Computed values

compound	symmetry	case	method	volume V calculated within the local density approximation (LDA) [A^3/atom]	LDA formation energy [eV atom⁻¹]
ordered Hf0.5Zr0.5N	R-3m	compare: structure	DFT-LDA	11.37	-2.132
Hf5Al2N3	R-3m	compare: mixture	DFT-LDA	14.24	-1.441